Simulation summary

delta-Al3Ni2 [P-3m1], (0001) surface, 9.8 Å film; WC (remark: doubtful: it includes the strain energy of another functional's geometry); surface energy: 1.82 J/m²
TaLiO₃ (0 1 0) [Cmcm, #63], 3.8 Å thick; DFT (PBE); surface energy: 3.10 J/m²
MoWGeSi₃ (0 1 0) [Amm2, #38], 6.8 Å thick; DFT (r2SCAN); surface energy: 2.20 J/m²
Ga4AlP5 [R3m], (11-20) surface, 5.7 Å film; revPBE (remark: doubtful: it includes the strain energy of another functional's geometry); surface energy: 0.75 J/m²
CoGe [Pm-3m], (110) surface, 12.2 Å film; DFT (PBEsol); surface energy: 0.80 J/m²
AlNi (101̄0) [R3̄m, #166], 5.5 Å thick; DFT (PBEsol); surface energy: 1.87 J/m²
GeSnO₄ (0 0 1) [P2₁/c, #14], 5.1 Å thick; SevenNet-l3i5+D3(BJ) (machine-learned potential); surface energy: 1.44 J/m²
GeSiO₄ (1 0 0) [Cmmm, #65], 9.2 Å thick; MACE-MPA-0 (machine-learned potential); surface energy: 1.20 J/m²